Q: What does DD-r2SCAN give for H in an interstitial position (H$_\text{i}$) in cubic CaF$_2$ (energetically preferred configuration in each charge state) (remark: not checked against measurements)?
A: The relaxation volume (charge -1, Fermi level at the valence band top) is 8.0 Å³, the relaxation volume (charge -1, Fermi level at the conduction band bottom) is -3.4 Å³, the slope of the formation energy with tensile biaxial strain in the (001) plane (charge -1, Fermi level at the valence band top) is -68 meV/% and the slope of the formation energy with tensile strain under uniaxial stress along [110] (charge -1, Fermi level at the valence band top) is -19 meV/%.

Task: estimate the r²SCAN result for Pt in an interstitial position (Pt$_\text{i}$) in Si (at the energy minimum of the migration path) (remark: this method missed its lab check).
Answer: relaxation volume (charge 0) 14.0 Å³

Q: What does r²SCAN give for B in an interstitial position (B$_\text{i}$) in NiSi$_2$ (space group Fm$\bar{3}$m) (remark: the real crystal may never be dilute in its defects)?
A: The relaxation volume (192-site supercell) is 11.0 Å³, the distance from the defect atom to the nearest Si atom is 1.85 Å and the Bader charge of the B defect atom is -1.34 e.

Q: What does DD-r2SCAN give for a Ge substitutional (Ge$_\text{C}$) in C (space group Fd$\bar{3}$m) (energetically preferred configuration in each charge state)?
A: The relaxation volume (charge 0) is 10.9 Å³, the slope of the formation energy with tensile biaxial strain in the (001) plane (charge 0) is -568 meV/% and the slope of the formation energy with tensile strain under uniaxial stress along [110] (charge 0) is -281 meV/%.

Q: What does HSE give for a F–Cl defect pair (F$_\text{i}$–Cl$_\text{C}$) in 4H-CSi (space group P6$_3$mc) (energetically preferred configuration in each charge state) (remark: not checked against measurements)?
A: The relaxation volume (charge +2, Fermi level at the valence band top) is 17.5 Å³, the relaxation volume (charge +2, Fermi level at the conduction band bottom) is 18.2 Å³, the slope of the formation energy with tensile biaxial strain in the (001) plane (charge +2, Fermi level at the valence band top) is -531 meV/%, the slope of the formation energy with tensile strain under uniaxial stress along [100] (charge +2, Fermi level at the valence band top, minimum over orientations) is -229 meV/% and the slope of the formation energy with tensile strain under uniaxial stress along [100] (charge +2, Fermi level at the valence band top, maximum over orientations) is -171 meV/%.

Q: What does HSE give for a H–P defect pair (H$_\text{i}$–P$_\text{Si}$) in hafnon (HfO$_4$Si) (energetically preferred configuration in each charge state) (remark: the pair may not be bound; not checked against measurements)?
A: The relaxation volume (charge +2, Fermi level at the valence band top) is 1.2 Å³, the relaxation volume (charge +2, Fermi level at the conduction band bottom) is 9.1 Å³, the slope of the formation energy with tensile biaxial strain in the (001) plane (charge +2, Fermi level at the valence band top) is -57 meV/%, the slope of the formation energy with tensile strain under uniaxial stress along [100] (charge +2, Fermi level at the valence band top, minimum over orientations) is -59 meV/% and the slope of the formation energy with tensile strain under uniaxial stress along [100] (charge +2, Fermi level at the valence band top, maximum over orientations) is 5 meV/%.

Task: estimate the r²SCAN result for Zr on Al's site in Al (space group Fm-3m).
Answer: relaxation volume (216-site supercell) 10.3 Å³ and distance from the defect atom to the nearest Al atom 2.87 Å

Task: estimate the HSE result for C on Al's site next to C on Al's site in α-Al2O3 (space group R-3c) (in its lowest form at each charge) (remark: an unsure charge correction; not checked against measurements).
Answer: relaxation volume (charge +4, Fermi level at the valence band top) 8.1 Å³ and relaxation volume (charge +4, Fermi level at the conduction band bottom) 41.0 Å³